DFT results

We ran DFT-r2SCAN on Sc5MgZn3 (P6_3/mcm) and found that its wavelength (dip in reflectance) is 560 nm and its reflectance (dip in reflectance) is 42 %.
When TaPt6Ag (P4/mmm) is calculated with DFT-r2SCAN, the electrons per atom (filled shells, Ta 5d) is 3.7, the band centre from the Fermi level (filled shells, Ta 5d) is -4.02 eV, the electrons per atom (filled shells, Pt 5d) is 9.0, the band centre from the Fermi level (filled shells, Pt 5d) is -3.47 eV, the electrons per atom (filled shells, Ag 4d) is 9.8 and the band centre from the Fermi level (filled shells, Ag 4d) is -4.27 eV.
We ran r2SCAN+U shifted to the HSE06 gap on MgCo4O8 (C2/m) and found that its refractive index at long wavelengths is 2.57, its electronic permittivity is 6.58, its refractive index at 589 nm is 2.85, its birefringence at long wavelengths is 0.260, its birefringence at 589 nm is 0.365 and its onset of direct absorption at 1 per μm is 2.61 eV.
We ran DFT-r2SCAN on YCuZn11 (C2/m) and found that its unscreened plasma energy of free electrons is 5.80 eV, its least unscreened plasma energy over polarisations is 5.15 eV, its lowest plasmon is 12.39 eV, its plasmonic quality −ε1/ε2 at 633 nm is 0.16, its sunlight absorbed by an opaque piece is 31 % and its daylight through a 10 nm film is 16 %.